| formula | symmetry | system | theory | result | experiment |
|---|---|---|---|---|---|
| RuIrCo | P3m1 | - | GGA-PBEsol | lattice parameter a 2.642 Å; lattice parameter c 6.331 Å; mass per unit volume 15.28 g/cc; average nearest-neighbor distance 2.558 Å | - |
| Co10B4CTe | I422 | -3% biaxial strain in the (001) plane | GGA-PBE | lattice parameter a 5.202 Å; lattice parameter c 10.76 Å; mass per unit volume 8.807 g/cc; average nearest-neighbor distance 2.029 Å; shortest C–neighbor distance in the first coordination shell 2.074 Å; distance from carbon to the furthest atom in its first coordination sphere 2.074 Å | - |
| GeSi2C2Sn | P3m1 | +2.25% biaxial strain in the (0001) plane | GGA-PBEsol | lattice parameter a 3.571 Å; lattice parameter c 17.46 Å; mass per unit volume 4.677 g/cc; average nearest-neighbor distance 2.105 Å; shortest C–neighbor distance in the first coordination shell 1.892 Å; distance from carbon to the furthest atom in its first coordination sphere 2.206 Å | - |
| gallium aluminum arsenide (Ga₂AlAs₃) | P3m1, No. 156 | biaxial ε_∥ = +1.6%, (0001) plane | GGA-PBEsol | lattice parameter a 4.087 Å; lattice parameter c 9.770 Å; mass per unit volume 4.596 g/cc; average nearest-neighbor distance 2.466 Å; shortest Ga–neighbor distance in the first coordination shell 2.463 Å; distance from gallium to the furthest atom in its first coordination sphere 2.492 Å | - |
| WMo₃Ir₂Pt₂ intermetallic | Pmm2, No. 25 | uniaxial strain ∥ [010]: +1.2% | GGA-PBEsol | lattice parameter a 4.421 Å; unit-cell parameter b 5.536 Å; lattice parameter c 4.846 Å; mass per unit volume 17.45 g/cc; average nearest-neighbor distance 2.722 Å; shortest Mo–neighbor distance in the first coordination shell 2.722 Å | - |
| Ni₃Cu₅ intermetallic | P2/m, No. 10 | biaxial ε_∥ = -0.75%, (010) plane | GGA-PBE | lattice parameter a 4.360 Å; unit-cell parameter b 2.548 Å; lattice parameter c 8.343 Å; mass per unit volume 8.985 g/cc; average nearest-neighbor distance 2.503 Å; shortest Ni–neighbor distance in the first coordination shell 2.497 Å | - |
| CuGaSSe | Cc, No. 9 | - | GGA-PBEsol | lattice parameter a 7.676 Å; unit-cell parameter b 7.677 Å; lattice parameter c 6.590 Å; mass per unit volume 5.115 g/cc; average nearest-neighbor distance 2.303 Å; conventional-cell β 125.2 deg | - |
| Y4PS3 | Pm-3m | - | GGA-PBE | lattice parameter a 5.561 Å; mass per unit volume 4.661 g/cc; average nearest-neighbor distance 2.781 Å | - |
| TaSnPt2Te8 | P2/m | - | GGA-PBEsol | lattice parameter a 5.645 Å; unit-cell parameter b 8.204 Å; lattice parameter c 6.952 Å; mass per unit volume 8.823 g/cc; average nearest-neighbor distance 2.747 Å; conventional-cell β 90.22 deg | - |
| lead palladium sulfide (PbPdS₂) | Imma, No. 74 | pressurized to 4 GPa | r²SCAN | lattice parameter a 6.492 Å; unit-cell parameter b 11.73 Å; lattice parameter c 4.335 Å; mass per unit volume 7.603 g/cc; average nearest-neighbor distance 2.446 Å; shortest Pd–neighbor distance in the first coordination shell 2.322 Å | - |
| Eu₂Cu₃P₂As₂ | Ibam, No. 72 | - | PBE+U | lattice parameter a 9.867 Å; unit-cell parameter b 12.02 Å; lattice parameter c 5.920 Å | - |
| Si₃Ge₂C₃ | Cmm2, No. 35 | biaxial ε_∥ = -1.5%, (001) plane | GGA-PBE | lattice parameter a 6.593 Å; unit-cell parameter b 6.701 Å; lattice parameter c 4.819 Å; mass per unit volume 4.142 g/cc; average nearest-neighbor distance 2.007 Å; shortest C–neighbor distance in the first coordination shell 1.948 Å | - |
| RuRh intermetallic | P3̄m1, No. 164 | - | GGA-PBE | lattice parameter a 2.726 Å; lattice parameter c 8.656 Å; mass per unit volume 12.16 g/cc; average nearest-neighbor distance 2.640 Å | - |
| scandium lutetium oxide (ScLuO₃) | P3m1, No. 156 | biaxial ε_∥ = +1.6%, (0001) plane | GGA-PBEsol | lattice parameter a 3.508 Å; lattice parameter c 5.488 Å; mass per unit volume 7.606 g/cc; average nearest-neighbor distance 2.149 Å; shortest O–neighbor distance in the first coordination shell 2.071 Å; distance from oxygen to the furthest atom in its first coordination sphere 2.819 Å | - |
| tin tungsten oxide (SnWO₅) | Pm, No. 6 | - | GGA-PBEsol | lattice parameter a 3.794 Å; unit-cell parameter b 3.778 Å; lattice parameter c 6.730 Å; mass per unit volume 6.650 g/cc; average nearest-neighbor distance 1.898 Å; conventional-cell β 98.02 deg | - |
| lead monoselenide | Cmcm, No. 63 | uniaxial strain ∥ [100]: +1.2% | rev-vdW-DF2 | lattice parameter a 4.333 Å; unit-cell parameter b 12.00 Å; lattice parameter c 4.439 Å; mass per unit volume 8.236 g/cc; average nearest-neighbor distance 2.841 Å; shortest Pb–neighbor distance in the first coordination shell 2.841 Å | unstrained PbSe (rock salt, Fm-3m): density 8.26 g/cm³ |